DFT-PBE gives SSiZr [P4/nmm] a calculated HOMO-LUMO gap of 0.000 eV.
DFT (LDA) gives Ga substituting for Sn in Ag3Zn3CdSn [Pmm2] (1 in 4) a N(E) within ~0.4 eV of EF of 0.279 states/eV per atom.
DFT-r2SCAN predicts that the (001) facet of tetragonal Si2W [I4/mmm] (3.9 Å thick layer) has a N(E) within ~0.2 eV of EF of 0.963 states/eV per atom.
DFT-PBEsol gives the (001) facet of orthorhombic GeNi (8.6 Å thick layer) an average nearest-neighbor distance ⟨dNN⟩ of 2.331 angstrom, a separation of the film's two opposite outermost atomic planes of 7.498 angstrom and a shortest interatomic distance of 2.319 angstrom.
rev-vdW-DF2 predicts that the (110) facet of HfN3Zr2 [I4/mmm] (9.2 Å thick layer) has a N(E) within ~0.2 eV of EF of 0.387 states/eV per atom.
SevenNet-0 (machine-learned potential) gives Nb substituting for W in a sheet of WTe2 (1 in 12) a ΔE_sub of -1.11 eV.
MACE-MPA-0 (machine-learned potential) gives K2Li8NbO10Ta [P1] an enthalpy of formation of -2.36 eV per atom.
SevenNet-l3i5 (machine-learned potential) predicts that the (100) facet of PbSn [Pmma] (7.1 Å thick layer) has a surface energy σ of 0.22 J m⁻².
SCAN gives the (010) facet of PtSiZr [Pnma] (5.9 Å thick layer) an E_vac − EF of 4.55 eV.
DFT-r2SCAN gives the Al(Ge) defect (next to 4 Ge) in Ge3Sn [P-4m2] (8.33% Al doping) a N(E) within ~0.4 eV of EF of 0.196 states/eV per atom.
MACE-MPA-0 (machine-learned potential) gives Al4SnSiO10 [Amm2] a transverse sound velocity vt of the polycrystalline aggregate of 4.703 km s⁻¹ and a Debye temperature from elastic constants of 716.5 K.
DFT-HSE06 gives the (010) surface of SnHfS3 [Pnma] (3.7 Å film) a VBM depth below vacuum of 6.75 eV.
PW91 gives the (100) facet of FeB-type SiTi (16.3 Å thick layer) (remark: doubtful: it includes the strain energy of another functional's geometry) a surface energy σ of 2.40 J m⁻².
DFT-PBE gives AgCuIn2Te4 [I-4] an a-axis lattice constant of 6.449 angstrom and a c of 12.69 angstrom.
LAK predicts that Hf3O8Zr [I-42m] has a calculated largest eigenvalue gap in the neighborhood of the Fermi level of 5.174 eV and a calculated HOMO-LUMO gap of 5.174 eV.
SevenNet-0 (machine-learned potential) predicts that NbO8ScTaY [C2] has a bulk elastic modulus of 146 GPa.
DFT (LDA) predicts that the v(N) (q = 0) defect (next to 1 In, 3 Sc and 2 Y) in InN4Sc2Y [I-4m2] (32 atoms/cell) (remark: doubtful) has a net spin magnetic moment per cell of 0.001 Bohr magnetons and a largest atomic spin magnetic moment of 0.000 Bohr magnetons.
rev-vdW-DF2 predicts that a sheet of MoNbS6W [Cm] (2 layers thick) has an E_vac − EF of 6.09 eV.
PET-OMat-S (machine-learned potential) gives C5Si4Sn [R3m] a bulk elastic modulus of 179 GPa.
DFT-HSE06 gives the (0001) facet of 4H-Ge (19.7 Å film with H-terminated surfaces) a calculated Eg^dir of 0.798 eV.
DFT-r2SCAN gives the (010) facet of AsGaNiPd [Pmn2_1] (16.9 Å thick layer) an E_vac − EF of 4.93 eV.
HSEsol predicts that the (111) facet of Cu2O [Pn-3m] (7.3 Å thick layer) has a calculated VBM–CBM gap of 2.00 eV. In the lab, bulk Cu2O (cuprite, Pn-3m) shows a band gap of 2.2 eV.
r²SCAN+D3(BJ) predicts that a neutral Hf vacancy in HfSeTe [P3m1] (27-atom cell, from the pure elements) has a defect formation energy of 5.34 eV.
DFT-PBE gives BrClZr [P4/nmm] a cell volume per atom of 23.2 A^3/atom.
PET-OMat-S (machine-learned potential) predicts that vanadium incorporated on the hafnium sublattice in HfS4Ti [Cmmm] (sublattice concentration 1/4) has a ΔE_sub of 2.35 eV.
DFT-r2SCAN gives the v(N) (q = 0) defect (next to 5 Hf and 1 Zr) in Hf3N4Zr [P4/mmm] (32 atoms/cell) a N(E) within ~0.4 eV of EF of 0.297 states/eV per atom.
MACE-MPA-0 (machine-learned potential) gives HfMgO3 [R-3] an elastic stiffness coefficient c44 of 65.52 GPa, a polycrystalline Poisson's ratio ν (Hill average) of 0.281, an aggregate compressional wave velocity VP of 5.850 km s⁻¹, a transverse sound velocity vt of the polycrystalline aggregate of 3.230 km s⁻¹ and a Debye temperature from elastic constants of 470.5 K.
rev-vdW-DF2 predicts that a sheet of GeSb2Te4 [R3m] (2 layers thick) (remark: doubtful) has an E_vac − EF of 5.29 eV.
DFT-PBEsol predicts that the (10-10) facet of wurtzite GeSi (16.9 Å film with H-terminated surfaces) has a VBM depth below vacuum of 4.24 eV.
PBE0@PBE predicts that a sheet of MoO6W [Pm] (1L nanosheet) (remark: doubtful) has an electron affinity of 6.27 eV.
PET-MAD-S 1.6 (machine-learned potential) predicts that the As(Si) defect in NiSi2 [Fm-3m] (sublattice concentration 1/16) has a ΔE_sub of 1.24 eV.
DFT-PBEsol gives the (001) facet of Cu3Ni2 [Immm] (6.2 Å thick layer) an E_vac − EF of 4.83 eV.